cubic ScNbCo4 intermetallic (F-43m, no. 216), +1% biaxial strain in the (110) plane by rMS-RPBEl => electronic density of states near the Fermi level (within about 0.2 eV) 1.290 states/eV per atom, strain-induced change in total energy 2.698 meV per atom, avg. in-plane stress (+ = tension) 3.529 GPa
orthorhombic CuGeO3, -1% uniaxial strain along [010] by PBEsol+SOC (remark: not the ground state) => magnetization M 0.20 μB per atom